{"compound": "β-copper(I) tetraiodomercurate(II)", "system": "uniaxial [001] strain of +3%", "method": "HSE06 hybrid DFT", "average lateral strain [%]": -0.912}
{"compound": "SnGe6C", "space_group": "P3m1, No. 156", "system": "uniaxial [0001] strain of +1.5%", "method": "r2SCAN meta-GGA", "average lateral strain [%]": -0.246}